Simulation summary

Compound & System & Theory & Remark & Result \\
\hline
O vacancy with an extra NH near the interface between amorphous InGaZnO$_{4}$ and its amorphous SiO$_{2}$ overlayer (structural model 2) & distance from interface 1 into the amorphous InGaZnO$_{4}$: 2.3 Å & HISS & one site in one model; the passivant doesn't stay bonded at the defect; includes a wider rearrangement of the stack; the same calculation in HSE06 missed its lab check & ε(+2/0) − E$_{VBM}$, a-InGaZnO$_{4}$ 2.03 eV \\
near-interfacial O_i defect in an a-Al$_{2}$O$_{3}$/a-InGaZnO$_{4}$ stack & 3.9 Å into the amorphous InGaZnO4 from interface 1, bonded to 1 Ga + 2 O at charge +2, bonded to 1 Ga + 2 In at charge -2 & TASK & one site in one model; one charge is only metastable; the glass itself may hold the carrier; its depth differs with its charge; the same calculation in HSE06 missed its lab check & ε(+2/+1) − E$_{VBM}$, a-InGaZnO$_{4}$ -0.65 eV \\